Calculated properties

We ran DFT-PBEsol on κ-Fe₃AlC (space group Pm3̄m) and found that its total magnetic moment per atom is 0.59 μB per atom.
When Ba2MnNiO6 (space group P4/mmm) (-0.5% uniaxial strain along [110]) is calculated with DFT-PBEsol, the total magnetic moment per atom is 0.42 μB per atom.
We ran DFT-PBEsol on tetragonal MoO₂ and found that its total magnetic moment per atom is 0.62 μB per atom.
When MnCoPt₂Ni₄ (space group Pmm2) is calculated with TPSS, the total magnetic moment per atom is 1.14 μB per atom.
We ran optB88-vdW on Mn₃Pd₃AsP₂ (space group P6̄2m) and found that its total magnetic moment per atom is 1.22 μB per atom.
When La₂Co₂Pt₄P₃ (space group I4₁/amd) is calculated with DFT-PBE, the total magnetic moment per atom is 0.00 μB per atom.
We ran DFT-PBE on Sc₂FeO₃S (space group P6̄m2) (alternating spin-up and spin-down (0001) planes) and found that its total magnetic moment per atom is 0.00 μB per atom.
When CoNiTi₂O₆ (space group R3) (+1.5% [0001] uniaxial strain) is calculated with DFT-PBEsol, the total magnetic moment per atom is 0.50 μB per atom.